Calculated properties

Compound  System  Method  Remark  log10 of the relative uptake rate on Ru(0001) versus SiO₂ at 250 °C  log10 of the relative uptake rate on Ru(0001) versus SiO₂ at 400 °C  log10 of the relative uptake rate on Ru(0001) versus SiO₂ at 550 °C
bare Ru(0001) versus amorphous SiO2 with 4.1 OH per nm²  initial uptake of TaCl5 after the inhibitor aniline (100 Pa; a layer with a one-molecule gap in each cell wherever it stays), precursor at 10 Pa  transition-state theory on r2SCAN+rVV10 (no better than guessing on published processes)  this method missed its lab check on sticking probabilities; first steps on ideal surfaces, not a film's selectivity; one patch of a glass that a learned potential made; the slab has a lower form; this approach missed its lab check on selectivity; uptake on Ru(0001) may be too high  0.0  0.2  0.4